crystal & system & method & remark & result \\
\hline
amorphous Zr$_2$Al$_2$O$_7$ network & reaction Al-O + HCl → Al-Cl + H-O of one molecule with one Al-O bond, at one 1.74 Å bond of the attacked AlO4 unit, selected for low transition-state energy, the leaving O bound to 2 Al and 1 Zr at 115° and 129° from the bond & PBE0-D3(BJ) on r2SCAN+rVV10 geometries & the same calculation in r2SCAN+rVV10 missed its lab check on reaction energies; a learned potential made the glass; other bonds change too; the search is unsure in glasses with a metal; the molecule splits at another bond first; the attacked bond doesn't fully break & ΔE$_{rxn}$ (vs. free molecule + empty glass, negative = favourable) -0.21 eV \\
cubic Dy$_2$O$_3$ & calcium on the dysprosium site (Ca$_{\mathrm{Dy}}$), at the 8a Wyckoff position with 6 O nearest neighbours, average distance 2.28 Å & DD-RSH-CAM & the host's gap may be too wide; set by a bond between the host's own atoms, which hardly bind the guest; this method missed its lab check; 4f levels left out & (2+/+) defect level above the top of the valence band 0.82 eV \\